Simulation summary

With r²SCAN shifted to the HSE06 gap, we obtain for K₃NiO₂ (P4₁2₁2) an ordinary-ray index of refraction at a wavelength of 589 nm of 1.80 and a c-axis refractive index at 589 nm of 1.72. With r²SCAN+rVV10 shifted to the HSE06 gap, we obtain for C₃H₁₂N₁₂O₂ (P1̄) a n (λ = 589 nm, E at 29° to a) of 1.60, an index of refraction at 37° to the b-axis for a wavelength of 589 nm of 1.72 and a refractive index n for 589 nm light polarised at 53° to the c axis of 1.92. With r²SCAN+rVV10 shifted to the HSE06 gap, we obtain for AgVP₂S₆ (P2/c) a RI (589 nm, ⊥ bc plane) of 2.38, an index of refraction along b at a wavelength of 589 nm of 2.84 and a c-axis refractive index at 589 nm of 2.81. With r²SCAN+U shifted to the HSE06 gap, we obtain for Ba₅Co₅O₁₃F (Cc) a n (λ = 589 nm, E at 7° to a) of 2.41, an index of refraction along b at a wavelength of 589 nm of 2.44 and a refractive index (589 nm, nearly ⊥ ab plane) of 2.58. With r²SCAN+U+rVV10 shifted to the HSE06 gap, we obtain for RbCuMn₂Cl₈ (P3̄) an ordinary-ray index of refraction at a wavelength of 589 nm of 1.54 and a c-axis refractive index at 589 nm of 1.48. With r²SCAN+U shifted to the HSE06 gap, we obtain for BaMnO₂Br (Cmcm) a refractive index for 589 nm light polarised parallel to the a-axis of 1.89, an index of refraction along b at a wavelength of 589 nm of 1.77 and a c-axis refractive index at 589 nm of 1.95. Calculations on K₂CuBr₂Cl₂ (Fmmm) with r²SCAN+rVV10 shifted to the HSE06 gap yield a refractive index for 589 nm light polarised parallel to the a-axis of 1.61, an index of refraction along b at a wavelength of 589 nm of 2.06 and a c-axis refractive index at 589 nm of 1.99. With r²SCAN+rVV10 shifted to the HSE06 gap, we obtain for In2NbBr4Cl2 (C2/m) a refractive index n for 589 nm light polarised at 14° to the c axis of 2.35, an index of refraction at 11° to the b-axis for a wavelength of 589 nm of 2.38 and a n (λ = 589 nm, E at 48° to a) of 2.47. Calculations on Rb₂NaP (P6₃/mmc) with r²SCAN+rVV10 shifted to the HSE06 gap yield an ordinary-ray index of refraction at a wavelength of 589 nm of 3.39 and a c-axis refractive index at 589 nm of 3.13. With r²SCAN shifted to the HSE06 gap + spin-orbit coupling, we obtain for Pb₄SeCl₆ (Cm) a n (λ = 589 nm, E at 48° to a) of 2.65, an index of refraction along b at a wavelength of 589 nm of 2.68 and a refractive index n for 589 nm light polarised at 17° to the c axis of 2.73. Measurements on KUVO6 (P21/c) find a refractive index of 1.98 (at 589 nm, middle principal value). Calculations on KUVO₆ (P2₁/c) with r²SCAN shifted to the HSE06 gap yield a refractive index n for 589 nm light polarised at 30° to the c axis of 1.97, an index of refraction along b at a wavelength of 589 nm of 1.99 and a n (λ = 589 nm, E at 18° to a) of 2.02. Calculations on ZnSnSbP (Cc) with r²SCAN+rVV10 shifted to the HSE06 gap yield a refractive index n for 589 nm light polarised at 3° to the c axis of 4.35, a n (λ = 589 nm, E nearly ⊥ bc) of 4.49 and an index of refraction along b at a wavelength of 589 nm of 4.81. Calculations on LaRh2O6 (P-31m) with r²SCAN shifted to the HSE06 gap yield an ordinary-ray index of refraction at a wavelength of 589 nm of 1.85 and a c-axis refractive index at 589 nm of 2.41. Calculations on CaVF₅ (P2₁/c) with r²SCAN+U shifted to the HSE06 gap yield a c-axis refractive index at 589 nm of 1.45, a RI (589 nm, ⊥ bc plane) of 1.50 and an index of refraction along b at a wavelength of 589 nm of 1.50. Calculations on C₆H₁₅Cl₃N₃Sc (P2₁/m) with r²SCAN+rVV10 shifted to the HSE06 gap yield a refractive index n for 589 nm light polarised at 27° to the c axis of 1.61, a n (λ = 589 nm, E at 57° to a) of 1.65 and an index of refraction along b at a wavelength of 589 nm of 1.65. Calculations on KSbCl4 (C2/c) with r²SCAN+rVV10 shifted to the HSE06 gap yield an index of refraction along b at a wavelength of 589 nm of 1.86, a refractive index (589 nm, nearly ⊥ ab plane) of 1.95 and a n (λ = 589 nm, E at 5° to a) of 2.06.